Simulation summary

compound, symmetry, system, functional, remark, E_surf [J/m^2]
Fe4CoSiB2 (103) surface, I4/mcm, -, DFT (r2SCAN), -, 2.35
Y6Pt2C (011) surface, P2_1/c, -, DFT (r2SCAN), -, 1.11
Mn7Fe (111) surface, Fm-3m, -, DFT (r2SCAN), -, 1.80
SrCuScS3 (130) surface, Cmcm, -, DFT (r2SCAN), -, 0.53
Sr2GdRuO6, P21/c, (111) surface, DFT (r2SCAN), -, 1.19
YZnSn (10-13) surface, P6_3/mmc, -, DFT (r2SCAN), -, 1.16
ordered HgTe0.75Se0.25 (001) surface, P-4m2, -, r2SCAN+rVV10, -, 0.24
Tl2HgSnS4 (100) surface, I-42m, -, r2SCAN+rVV10, -, 0.32
Sr4GeN4 (13-3) surface, C2/c, -, DFT (r2SCAN), perhaps lowered by a distortion, 0.80
HfSnO4 (111) surface, P2/c, -, DFT (r2SCAN), -, 1.39
K4ZnBi2, C2221, (001) surface, r2SCAN+rVV10, -, 0.29
Sr6MgSn(BO3)6, R-3, (11-20) surface, DFT (r2SCAN), -, 0.97
NaNb3O8 (001) surface, P2_1/c, -, DFT (r2SCAN), -, 0.69
Ca3Ni2Sn7 (021) surface, Cmmm, non-spin-polarized, r2SCAN+rVV10, -, 0.82
ilmenite MgTiO3 (10-14) surface, -, -, DFT (r2SCAN), -, 1.16
Ag2HgSnTe4 (001) surface, I-4, -, r2SCAN+rVV10, -, 0.35
chalcopyrite-type ZnSnSb2 (102) surface, -, -, r2SCAN+rVV10, -, 0.68
Ba7In3O2 (110) surface, Cmmm, -, DFT (r2SCAN), -, 0.49
CoCu3Al6 (10-10) surface, P3m1, non-spin-polarized, DFT (r2SCAN), -, 1.61
Sr4Cu2O7 (100) surface, P2_1/c, -, r2SCAN+rVV10, -, 0.81
Li6ZnGe2, P3m1, (01-11) surface, DFT (r2SCAN), -, 0.67
CsZnGaF6 (110) surface, Imma, -, DFT (r2SCAN), -, 0.55
Fe3Ga4 (11-1) surface, C2/m, -, DFT (r2SCAN), -, 1.45
B19 WIr (111) surface, Pmma, -, DFT (r2SCAN), -, 3.22
TbMn4Si2 (110) surface, P4_2/mnm, -, DFT (r2SCAN), -, 1.72
NaLa(CO3)2 (001) surface, Pmc2_1, -, DFT (r2SCAN), -, 0.60
ScCo3C, Pm-3m, (100) surface, DFT (r2SCAN), -, 2.23
RbCOF3 (102) surface, P2_1/c, -, r2SCAN+rVV10, -, 0.21
La3AsS6 (110) surface, Cmc2_1, -, r2SCAN+rVV10, -, 0.61
half-Heusler TiPdSn (311) surface, -, -, r2SCAN+rVV10, may be polar, 1.90
LaMg4Ag2 (221) surface, P4_2/mnm, -, DFT (r2SCAN), -, 0.90
Hg3In4S, R-3m, (01-18) surface, r2SCAN+rVV10, -, 0.51